First-principles data

We ran HSE06 on r²SCAN geometries on 1.5×10²¹ cm⁻³ C-doped Si$_3$Ge (P-4m2 host, Ge-site dopant fraction 12.5%) (long-range-ordered alloy, regularly spaced neutral dopants, constrained to the pristine r2SCAN cell, no SO coupling) (remark: this method missed its lab check) and found that its calculated doping-induced change in the separation of the host-like conduction and valence band edges is 0.011 eV. When Si-doped Ge (Fd-3m, 2.0×10²⁰ cm⁻³, 0.463 at.% substitutional Si) (periodic dopants in the neutral charge state, undoped r2SCAN lattice vectors, spin-orbit effects omitted, bottom of the conduction band taken at L) is calculated with TASK on r²SCAN geometries (remark: the same calculation in HSE06 missed its lab check; other states lie between the host-like edges; the band edge that is followed isn't the host's outermost in this method), the calculated doping-induced change in the separation of the host-like conduction and valence band edges is 0.004 eV. When Bi-doped Si (Fd-3m, 9.2×10²⁰ cm⁻³, 1.85 at.% substitutional Bi) (neutral dopants in a periodic supercell, undoped r2SCAN lattice parameters, without SOC) is calculated with LAK on r²SCAN geometries (remark: the same calculation in HSE06 missed its lab check), the calculated doping-induced change in the separation of the host-like conduction and valence band edges is -0.079 eV. We ran LAK on r²SCAN geometries on InGaZnO$_4$:S (R3m, 6.25% substitution on the O site, [S] = 3.1×10²¹ cm⁻³) (crystal with Ga and Zn in separate layers, periodic array of neutral dopants, site beside 1 Ga and 3 Zn, at the undoped r2SCAN lattice, site symmetry 3m, no spin-orbit coupling) (remark: the same calculation in HSE06 missed its lab check; another form is close in energy, and other methods may prefer it) and found that its calculated doping-induced change in the separation of the host-like conduction and valence band edges is -0.154 eV. We ran LAK on r²SCAN geometries on InGaZnO$_4$:Si (R3m, 25% substitution on the In site, [Si] = 3.1×10²¹ cm⁻³) (gallium and zinc occupying different crystal layers, neutral dopant superlattice, r2SCAN cell parameters of the undoped host, SOC excluded) (remark: the same calculation in HSE06 missed its lab check) and found that its calculated doping-induced change in the separation of the host-like conduction and valence band edges is -0.296 eV. We ran LAK on r²SCAN geometries on InGaZnO$_4$:Ge (R3m, 11.1% substitution on the Zn site, [Ge] = 1.4×10²¹ cm⁻³) (gallium and zinc occupying different crystal layers, neutral dopant superlattice, r2SCAN cell parameters of the undoped host, SOC excluded) (remark: the same calculation in HSE06 missed its lab check) and found that its calculated doping-induced change in the separation of the host-like conduction and valence band edges is -0.004 eV. We ran LAK on r²SCAN geometries on SiGe (F-43m) with P on 3.12% of the Ge sites (7.3×10²⁰ cm⁻³) (ordered alloy, periodic array of neutral dopants, at the undoped r2SCAN lattice, no spin-orbit coupling) (remark: the same calculation in HSE06 missed its lab check) and found that its calculated doping-induced change in the separation of the host-like conduction and valence band edges is -0.014 eV. We ran TASK on r²SCAN+rVV10 geometries on Nb-substituted 2H-MoS$_2$ (P63/mmc, 4.17% of Mo replaced, N_Nb = 7.7×10²⁰ cm⁻³) (bulk layered compound, periodic impurities in the neutral charge state, lattice vectors from r2SCAN+rVV10 before doping, SOC off) (remark: the same calculation in HSE06 missed its lab check; the band edge that is followed isn't the host's outermost in this method) and found that its calculated doping-induced change in the separation of the host-like conduction and valence band edges is -0.056 eV. We ran r2SCAN on InGaZnO$_4$:Zr (R3m, 11.1% substitution on the In site, [Zr] = 1.4×10²¹ cm⁻³) (gallium and zinc occupying different crystal layers, neutral dopant superlattice, r2SCAN cell parameters of the undoped host, SOC excluded) (remark: the same calculation in HSE06 missed its lab check) and found that its calculated doping-induced change in the separation of the host-like conduction and valence band edges is 0.076 eV.